{"formula": "Sc2Cu3Al5", "sg": "Cmc21", "xc": "DFT-PBEsol", "compression modulus [GPa]": 105}